- OH-terminated α-cristobalite SiO2(101) with 4.9 OH nm⁻² as single silanols, reaction O-H* + O-Mg(C5H5)* → (O)2Mg* + CpH (later ligand exchange; following O-H* + MgCp2 → O-Mg(C5H5)* + CpH; the grafted Mg is bonded to one O and one OH of the surface), 1.63 nm² surface cell: RPBE//r2SCAN+rVV10 (remark: not checked against measurements; may be largely strain) energy of the separated products relative to the initial state 0.30 eV, E_adsorbed products − E_reactants, before desorption 0.07 eV, energy cost of releasing the product molecule from the surface into the gas phase 0.23 eV
- Ru(0001), with a quarter layer of O in hcp hollows (2×2), C atom (bonded to 3 C and N; one of 2 alike) of intact adsorbed Mo(NtBu)2(NMe2)2, coverage 0.57 per nm²: r2SCAN ΔSCF on r2SCAN+rVV10 geometries (remark: its lab check passed, but had no case like this) C 1s core-level binding energy (CLBE, Fermi-level reference, aligned to one measured peak) 285.71 eV
- wurtzite AlN (P63mc), Mg on Al's site next to interstitial H, net spin 0 μB at charge 0 and 1 μB at charge -1, in a metastable form at charge -1: HSE06 (remark: one charge is never the lowest (negative U)) (0/-1) acceptor level above the valence band 5.14 eV, (0/-1) acceptor level below the conduction band 0.45 eV
- SiC (silicon carbide) (P63mc), Cr_Si at the C-core 30° Shockley partial in the basal plane, 4H polytype, Burgers vector 1/3⟨1-100⟩, line along ⟨11-20⟩, glide plane (0001), core structure: glide set, with its core atoms paired along the line, one defect per 12.3 Å of line: HSE06 on r2SCAN geometries (remark: the same calculation in r2SCAN missed its lab check in Si) Eb to the dislocation (Eb > 0 attractive), EF at midgap, q_core = -1, q_bulk = 0 0.57 eV, defect–dislocation binding energy for q = 0, positive for attraction 0.49 eV, defect–dislocation binding energy for q = -1, positive for attraction 1.36 eV